Computed values

- Mn2PtNi9 [P4/mmm]: LDA (VWN) density of states within about 0.4 eV of the Fermi level 1.477 states/eV per atom, spin polarisation near the Fermi level 0.35 %, largest spin moment on one atom 2.891 μB
- monoclinic K3InH2F4 [C2/m, No. 12]: r2SCAN+rVV10 (remark: doubtful) electron effective mass 1.56 electron masses
- trigonal Sn3HfS3Se5 [P3m1, No. 156]: DFT-PBEsol median energy of the optical transitions 4.098 eV
- Ba2Cu2PBiO [Cm]: DFT (LDA) (remark: doubtful: it includes the strain energy of another functional's geometry) formation energy -1.0 eV per atom